Compound & Space group & Functional & Volume [Å³ per atom] \\
\hline
Ti$_{4}$Mo$_{2}$BN & #164 & PET-OMat-S (machine-learned potential) & 13.6 \\